DFT results

DFT-r2SCAN run on Au4 Mg2 Pd3 (C2/m) finished: number of electrons in occupied 4d states per Pd atom = 9.5, E_F-referenced center of mass of the occupied Pd 4d partial DOS = -2.46 eV, number of electrons in occupied 5d states per Au atom = 9.8, E_F-referenced center of mass of the occupied Au 5d partial DOS = -4.59 eV